Simulation summary

PBEsol run on orthorhombic CuSn4 intermetallic (Ccce, #68) finished: mean density of states in a window of roughly ±0.2 eV centred on EF = 0.431 states/eV per atom
r2SCAN run on Mg2Zn3Te5 (R3m), P substituting for Te (site 4 of 5), 1 in 20 (remark: doubtful: it includes the strain energy of another functional's geometry) finished: substitutional energy = 2.0 eV
PET-MAD-S 1.6 (machine-learned potential) run on cubic AlIn3 intermetallic (Pm-3m, #221) finished: atomic volume = 24 Å³/atom
PET-OMAD-S (machine-learned potential) run on KNaPb7 (P3m1) (remark: doubtful: it relaxed to a cell whose proportions differ from the given one's by over 8%) finished: atomic volume = 34 Å³/atom
PBEsol run on anti-CdI2-type disilver fluoride(11-20) surface, slab thickness = 4.4 Å finished: surface energy σ = 0.9 J/m^2
PBE run on SnSi6C7 (R3m), N substituting for C (site 2 of 7), 14.3% N finished: a = 3.174 Å, c lattice constant = 53.95 Å, average distance from the dopant site to its 4 nearest neighbors = 1.900 Å, ΔV_atom/V_atom = -0.679 %
PBE run on tetragonal niobium tantalum carbide NbTaC2 (P4/mmm, #123) finished: a = 3.168 Å, c lattice constant = 4.481 Å
WC run on osbornite (titanium mononitride), neutral N_i center, calculated in a cell of 54 atoms finished: mean density of states in a window of roughly ±0.4 eV centred on EF = 0.373 states/eV per atom
SevenNet-l3i5+D3(BJ) (machine-learned potential) run on β-gallium(II) selenide (P63/mmc, #194), two-dimensional (2D) nanosheet, 1L finished: heat of formation = -0.5 eV atom⁻¹
r2SCAN run on tetragonal SnPbSeTe(1 0 0) surface (P4/nmm, #129), slab thickness = 6.6 Å finished: calculated Eg (direct) = 0.647 eV
PBE+D3(BJ) run on monoclinic zirconium titanium telluride ZrTiTe4 (P2/m, #10), two-dimensional (2D) nanosheet, 1L (remark: doubtful: the k-mesh, or the interpolation on it, may be too coarse) finished: mean density of states in a window of roughly ±0.2 eV centred on EF = 0.342 states/eV per atom
PBEsol run on rhombohedral cadmium manganese telluride Cd2Mn3Te5(11-20) surface (R3m, #160), slab thickness = 6.8 Å (remark: not the ground state) finished: work function = 4.8 eV
PBEsol run on monoclinic niobium vanadium oxide NbV3O8 (C2/m, #12), Ru_Nb center, 1 out of 4 finished: mean density of states in a window of roughly ±0.4 eV centred on EF = 0.468 states/eV per atom, spin polarization near EF = 76.16 %, cell spin magnetic moment = 12.98 μ_B, largest single-site spin moment (m_max) = 1.012 μ_B
MACE-MPA-0 (machine-learned potential) run on orthorhombic Al2GaBNP3 (Amm2, #38), Si_N center, 1 out of 4 finished: substitutional energy = 2.8 eV
PBE run on tetragonal nickel iridium germanide NiIrGe(0 0 1) surface (P4/nmm, #129), slab thickness = 6.1 Å finished: work function = 4.8 eV
r2SCAN+D3(BJ) run on W3MoS4Te4 (Pm), As substituting for S (site 2 of 4), 1 in 8 finished: mean density of states in a window of roughly ±0.4 eV centred on EF = 0.235 states/eV per atom
rev-vdW-DF2 run on PtPdSe2S2 (P21), neutral Pt vacancy, 24-atom cell, from the pure elements finished: formation energy E_f = 1.8 eV
vdW-DF-C09 run on L12 Ni3Fe(1 1 1) surface (Pm-3m, #221), slab thickness = 6.1 Å (remark: doubtful: it includes the strain energy of another functional's geometry) finished: surface energy σ = 2.8 J/m^2
PET-MAD-S 1.6 (machine-learned potential) run on orthorhombic SiGe (Pmna, #53), neutral Si_Ge center, Ge-rich chemical potentials, 32 atoms per supercell, biaxial ε∥ = -3% in (001) finished: formation energy E_f = -0.1 eV
PBE+D3(BJ) run on hexagonal Hg3AsSe4I (P63mc, #186), two-dimensional (2D) nanosheet, 2L (remark: doubtful) finished: electron affinity = 4.1 eV
PBEsol run on monoclinic Ti3MoSi2C6 (C2, #5) (remark: doubtful: the average over energy may be far from the value at the Fermi level itself, and can even change the other way) finished: mean density of states in a window of roughly ±0.4 eV centred on EF = 0.447 states/eV per atom
r2SCAN run on monoclinic Sn4Ge2Se3Te3 (Pm, #6), Sb_Te center (site 1 of 3), 1 out of 6 finished: a = 7.333 Å, unit-cell edge length b = 4.203 Å, c lattice constant = 11.11 Å, average distance from the dopant site to its 6 nearest neighbors = 3.017 Å, ΔV_atom/V_atom = -1.718 %
LDA run on orthorhombic MoSeTe (Pnma, #62), two-dimensional (2D) nanosheet, 1L finished: work function = 4.8 eV
r2SCAN run on trigonal NbMo2 intermetallic (P-3m1, #164), neutral Nb_Mo center, 27-atom supercell, Nb-rich conditions finished: formation energy E_f = -0.2 eV